a mean-field microkinetic model on RPBE//rev-vdW-DF2 (worse than guessing on published processes) gives NiSi₂ ALD (thermal, substrate: Si-terminated NiSi₂(111), pulse 1: Ni(acetylacetonate)2, pulse 2: SiHCl₃, pulse 3: H₂) (doses: 10 Pa for 2 s then 100 Pa for 10 s then 100 Pa for 10 s, with 5 s purges, acac: acetylacetonate) (remark: this model missed its lab check; the model has no sink for the precursor's carbon, so any that stays limits growth; some by-products' volatility is assumed; saturation is unsure, as dense layers rebuild the surface; no growth of NiSi2; that may be false, as this functional puts deposition too far uphill) a net GPC (Ni, 400 °C) of 0.00 atoms/nm² and a net GPC (Si, 400 °C) of 0.00 atoms/nm².
a mean-field microkinetic model on r²SCAN+rVV10//rev-vdW-DF2 (worse than guessing on published processes) gives thermal NiSi ALD on Ni/Si-terminated NiSi(111) using Ni(iPr-dad)2/SiH₃CH₃ cycles (doses: 10 Pa for 2 s then 100 Pa for 10 s, with 5 s purges, iPr-dad: 1,4-diisopropyl-1,4-diazabutadiene) (remark: this model missed its lab check; growth from the precursor alone may be false; the model has no sink for the precursor's carbon, so any that stays limits growth; no growth of NiSi, with solid C favoured; that may be false, as this functional puts deposition too far uphill) a net GPC (Ni, 300 °C) of 0.00 atoms/nm² and a net GPC (Si, 300 °C) of 0.00 atoms/nm².
a mean-field microkinetic model on optB88-vdW//rev-vdW-DF2 (worse than guessing on published processes) gives thermal ALD of Ni2Si on Ni-terminated δ-Ni2Si(100) (axes b < a < c) from Ni(EtCp)2, then SiH3Cl (doses: 10 Pa for 2 s then 100 Pa for 10 s, with 5 s purges) (remark: this model missed its lab check; growth from the precursor alone may be false; the model has no sink for the precursor's carbon, so any that stays limits growth; some by-products' volatility is assumed; saturation is unsure, as dense layers rebuild the surface; unlimited, CVD-like growth from an endless supply of gas, off the film's composition, with solid SiC favoured) a net GPC (Ni, 200 °C) of 0.18 atoms/nm² and a net GPC (Si, 200 °C) of 0.35 atoms/nm².